Computed values

crystal, case, method, remark, shift of the onset of the O K-edge absorption (relative to the same atom without the defect) [eV], shift of the centroid of the O K-edge absorption (relative to the same atom without the defect) [eV]
a-In–Ga–Zn–O with cation ratio In:Ga:Zn = 2:1:3, "O atom (neighbours Ga at 1.95 Å (which has 5 O), Zn at 2.11 Å (3 O), In at 2.34 Å (5 O), In at 2.36 Å (6 O), In at 2.46 Å (5 O); 2.1 Å from the defect) at an O vacancy (charge 0; the missing O was bonded to 2 In and 1 Zn; nearest metals Zn at 1.3 Å, In at 2.1 Å, In at 2.2 Å, Ga at 2.9 Å and Ga at 3.0 Å)", LAK with a full core hole on r²SCAN geometries, such values missed their lab check; a learned potential made the glass, -0.29, -0.29